Computed values

RPBE ΔSCF on r²SCAN+rVV10 geometries predicts that a surface Mo atom (bonded to 10 Mo, and to Cl of the adsorbate; level with the adsorbate-free surface's top heavy atom) beside intact adsorbed HfCl4 on Mo(110) (clean surface) (coverage 0.89 × 10¹⁴ cm⁻²) (remark: its lab check passed, but had no case like this) has a core-level Mo 3d5/2 binding energy (from the Fermi level, calibrated to one measured line) of 227.72 eV and a core-level Mo 3d5/2 binding-energy shift (relative to the substrate's own line) of -0.17 eV.